Calculated properties

[r2SCAN meta-GGA] NiSb on InGaP2(001): interface energy = 0.87 J/m²
[r²SCAN+rVV10] rock salt-type ZrN(110)/V(110) interface: work of separation W_sep = 4.33 J/m², W_adh (upper limit 2 × metal surface energy) = 4.33 J/m², equilibrium wetting angle θeq = 61 deg, equilibrium interfacial distance d0 = 1.88 Å
[r²SCAN+rVV10 with HSE06 band edges] P6_3/mmc MoSe2(0001)/P-3m1 La2O3(0001) interface: ΔEv (film relative to the substrate) = 0.90 eV, ΔEc (film relative to the substrate) = -2.97 eV
[r²SCAN+rVV10] HfO2(−111) (baddeleyite type)/Ir(001) interface (remark: this method failed a lab check: a work of adhesion's change between two substrates): work of separation W_sep = 1.58 J/m², W_adh (upper limit 2 × metal surface energy) = 1.58 J/m², equilibrium wetting angle θeq = 124 deg
[r²SCAN+rVV10 with HSE06 band edges] Fd-3m HfW2(100)/Pnma Sb2S3(100) (remark: this method failed a lab check: a barrier's change between two metals on one substrate): ΦBn = 0.62 eV, ΦBp = 1.16 eV
[r²SCAN+rVV10] Fm-3m GdSb(100) deposited on F-43m AlSb(100) (remark: this method failed a lab check: work of separation): work of separation W_sep = 1.18 J/m²
[r²SCAN+rVV10 with HSE06 band edges] Pnma Ru2Si(001)/Pm-3m SrTiO3(110) (remark: this method failed a lab check: a barrier's change between two metals on one substrate): ΦBn = 0.29 eV, ΦBp = 3.05 eV
[HSE06 + SOC] interface of Al0.5625In0.4375P with In0.25Al0.75As0.125P0.875 grown on GaAs(001): ΔEc (second layer relative to the first layer) = -0.123 eV, ΔEv (first layer relative to the second layer) = -0.033 eV, calculated Eg(first layer) = 2.177 eV, calculated Eg(second layer) = 2.021 eV